{"compound": "SnCuZr₆", "space_group": "Pm3̄", "system": "uniaxially strained by +2% along [111]", "method": "r2SCAN meta-GGA", "density of states N(E) averaged over approximately EF ± 0.2 eV [states/eV per atom]": 0.694, "elastic strain energy [meV/atom]": 3.095, "longitudinal stress in uniaxial tension (+) or compression (−) [GPa]": 2.359}